At the Boltzmann transport at a constant relaxation time (r2SCAN's bands fitted to HSE06's, with spin-orbit coupling) level, KBaBiUO$_7$ in Imma (temperature: 900, bands: hse06, doping: 19) shows a CRTA Seebeck coefficient α at n$_h$ = 10¹⁹ cm⁻³ and T = 900 K of 542 μV K⁻¹, a conductivity mass of holes (p = 10¹⁹ cm⁻³, T = 900 K) of 3.81 m_0, a Fermi surface complexity factor at a hole concentration of 10¹⁹ cm⁻³ and 900 K of 0.5, a peak thermoelectric power factor (PF) for holes at 900 K with a constant relaxation time of 10 fs of 15.5 μW/(cm K²), a p-type PF_max (best axis, 900 K, τ = 10 fs) of 23.3 μW/(cm K²) and a peak σS² along the most favourable axis relative to σS² along the least favourable axis at equal p-type doping (900 K) of 3.1.

According to Meep, on r2SCAN+U with the gap of G0W0 from r2SCAN, Cu2CdO4 in I41/a (gap: G0W0, wavelength: 365, period: 100, width: 30, height: 150) has a WGP extinction ratio at 365 nm of 34.9 dB and a wire grid polarizer transmission (365 nm) of 63 %.